{"formula": "BaFeO2", "sg": "Fmm2, No. 42", "xc": "r2SCAN+U", "theoretical E_g (direct) [eV]": 1.89}